Computed values

| compound | space group | system | method | remark | result |
|---|---|---|---|---|---|
| yttrium and fluorine co-doped monoclinic Hf0.5Zr0.5O2 (P21/c) with cation-site and anion-site dopant fractions of 12.5% and 6.25% respectively | - | zero stress, one Hf14Zr14Y4O60F4 special quasirandom structure (SQS) | r²SCAN+rVV10 | not checked against measurements | shortest cell edge in the pseudocubic setting 5.172 Å; middle pseudocubic lattice parameter 5.225 Å; largest pseudocubic lattice parameter 5.326 Å |
| cubic rhodium aluminide | No. 221 | Au_Rh | optB86b-vdW on r²SCAN geometries | not checked against measurements | defect formation energy of dissolved Au, chemical potentials fixed by bulk Au and bulk Rh 2.31 eV |
| amorphous In-Ga-O with In:Ga = 1:2 | - | Ga atom (bonded to 4 O; 3.23 Å from the defect) at interstitial H (charge +1; as a hydroxyl; nearest metals Ga at 2.4 Å, Ga at 2.5 Å, In at 3.0 Å, Ga at 3.2 Å and Ga at 3.3 Å) | DFT (r2SCAN) | not checked against measurements; a learned potential made the glass; includes a lasting rearrangement of the glass; without the cell's charged background, about 0.2 eV higher per unit of positive charge; with the core hole its sign may differ | Ga 1s BE shift (initial state only) vs. mean Ga BE of the defect-free film 0.02 eV; initial-state Ga 1s core-level shift (CLS) from the same atom's binding energy in the pristine structure 0.03 eV |
| reaction Rh(C2H4)2(Cp)* → Rh(C2H4)(Cp)* + C2H4* on Rh(111) precovered with 12.7 H per nm² | - | 1.57 nm² of surface per periodic cell | harmonic transition-state theory on RPBE//rev-vdW-DF2 | only an estimate, as no saddle converged; may be too fast, as any rise to the separated fragments isn't counted; the reactant is unbound in this method, so this means little | log10(k1/s⁻¹), forward step, T = 200 °C 4.9; log10(k1/s⁻¹), forward step, T = 300 °C 6.7; log10(k1/s⁻¹), forward step, T = 400 °C 7.9 |
| CH3CH2I* → CH3CHI* + H* step on ruthenium(0001) carrying 3.1 preadsorbed N,N'-dimethylacetamidinate (Me-amd) ligands per nm² | - | 1.59 nm² cell, Me-amd: N,N'-dimethylacetamidinate | harmonic transition-state theory on optB88-vdW//rev-vdW-DF2 | the same calculation in rev-vdW-DF2 missed its lab check on clean surfaces' barriers; the barrier may be too high, as the path starts above the reactants' lowest state; further bonds break past the saddle | log10(k1/s⁻¹), forward step, T = 200 °C -5.8; log10(k1/s⁻¹), forward step, T = 300 °C -2.7; log10(k1/s⁻¹), forward step, T = 400 °C -0.4; log10 of the site-normalized backward rate constant in s⁻¹ at unit coverages, 300 °C 9.9; log10(sr) at 300 °C, with sr the reactive sticking coefficient without blocking by the layer -13.4 |
| [Ca(C2H4NO2)(OH)(H2O)5] in water | - | capped trigonal prismatic, singlet, ligand bound by 1 carboxyl O; ligand, in any protonation state: glycinate | B3LYP-D4/C-PCM with 12 explicit outer waters | - | average Ca–O(carboxyl) bond length 2.463 Å; d_avg(Ca–OH) 2.360 Å; mean bond length ⟨Ca–Ow⟩ 2.482 Å; total number of HBs donated to the outer solvating waters 8; number of H-bonds accepted by the solute from the outer waters 8 |
| bromellite (beryllium oxide) | - | B_Be, spin magnetic moments of 0 and 1 μB in charge states +1 and 0, respectively | DFT (r2SCAN) | one charge is never the lowest (negative U); this method missed its lab check | E(+1/0) - E_VBM 7.20 eV; E_CBM - E(+1/0) 1.36 eV |
| single O2 molecule on a free-standing h-BN monolayer containing a ten-atom hole of two fused rings, with one H on each of its 8 rim atoms | - | relaxed defect not equivalent on both faces, the upper face chosen by convention | transition-state theory on RPBE-D3(0) on r²SCAN+rVV10 geometries | not checked against measurements; the molecule can also react with the sheet; rough, by a factor of ten or more; no tunnelling | log10 of the number of permeation-barrier crossings per pore per second from feed gas at 1 bar and 25 °C 7.1; log10 of the number of permeation-barrier crossings per pore per second from feed gas at 1 bar and 400 °C 6.9 |